Computed values

Calculations on CaPdSn [Pnma] (r2SCAN-relaxed structure, b < a < c) with HSE06 + Boltzmann transport with a constant mean free path (remark: the same calculation in r2SCAN missed its lab check) yield an apparent carrier concentration from the magnitude of the mean Hall coefficient at 295 K of 2.74 ×10²² cm⁻³ and a Hall mobility per nm of mean free path at 295 K of 1.11 cm² V⁻¹ s⁻¹.
With r2SCAN + SOC + Boltzmann transport with a constant mean free path, we obtain for Ta2Te3 [C2/m] (r²SCAN geometry, b < c < a setting) (remark: the same calculation in r2SCAN missed its lab check; without dispersion, so weakly bound layers or chains may lie too far apart; so anisotropic that a polycrystal's value can lie far from the mean) an apparent carrier concentration from the magnitude of the mean Hall coefficient at 295 K of 0.392 ×10²² cm⁻³ and a Hall mobility per nm of mean free path at 295 K of 2.60 cm² V⁻¹ s⁻¹.
Calculations on PbPt2O4 [P-1] (r2SCAN structure, axes a < b < c) with PBEsol + Boltzmann transport with a constant mean free path (remark: the same calculation in r2SCAN missed its lab check; so anisotropic that a polycrystal's value can lie far from the mean) yield an apparent carrier concentration from the magnitude of the mean Hall coefficient at 295 K of 2.71 ×10²² cm⁻³ and a Hall mobility per nm of mean free path at 295 K of 0.836 cm² V⁻¹ s⁻¹.
Calculations on AlB2-type CaGa2 [P6/mmm] (structure optimized with r2SCAN) with r2SCAN + SOC + Boltzmann transport with a constant mean free path (remark: the same calculation in r2SCAN missed its lab check; the lattice has imaginary phonons at 295 K in one or more functionals) yield an apparent carrier concentration from the magnitude of the mean Hall coefficient at 295 K of 2.16 ×10²² cm⁻³ and a Hall mobility per nm of mean free path at 295 K of 1.77 cm² V⁻¹ s⁻¹.